Fr₂CsHF₂ (C2/m) by hybrid DFT (HSE06) (remark: doubtful: it includes the strain energy of another functional's geometry) → energy of mixing from Fr3HF2 and Cs3HF2 in the P-3m1 structure 1.730 meV/atom